First-principles data

compound  case  functional  remark  initial-state O 1s binding energy relative to the average for oxygen in the defect-free film [eV]  initial-state ΔBE(O 1s) vs. the same atom without the defect [eV]
amorphous InGaZnO4 of low density (5.24 g/cm³)  O atom (bonded to 2 In and 2 Zn; 3.61 Å from the defect) at an O vacancy holding two H (charge +2; as one H on metal and a hydroxyl; the missing O was bonded to 2 Ga and 2 Zn; nearest metals Ga at 1.8 Å, Ga at 1.9 Å, Zn at 2.6 Å, Zn at 3.4 Å and Zn at 3.6 Å)  DFT (r2SCAN)  not checked against measurements; a learned potential made the glass; includes a lasting rearrangement of the glass; without the cell's charged background, about 0.2 eV higher per unit of positive charge; with the core hole its sign may differ  0.09  -0.07